First-principles data

When Eu2O2Se in P-3m1 is calculated with PBEsol+SOC, the net magnetic moment is 2.39 μB per atom.